Simulation summary

Si (Fd-3m), Pt on Si's site at the 90° Shockley partial, Burgers vector 1/6⟨112⟩, line along ⟨110⟩, glide plane (111), core structure: glide set, with the double-period reconstruction, one defect per 15.4 Å of line | HSE06 on r²SCAN geometries (remark: not checked against measurements) | transition level above the bulk valence band (0/-1, in the bulk): 0.88 eV
GaAs (F-43m), interstitial Ni at the As core of the 30° Shockley partial, Burgers vector 1/6⟨112⟩, line along ⟨110⟩, glide plane (111), core structure: glide set, with its core atoms paired along the line, one defect per 16.0 Å of line | r2SCAN (remark: not checked against measurements) | transition level above the bulk valence band (+1/0, in the bulk): 0.17 eV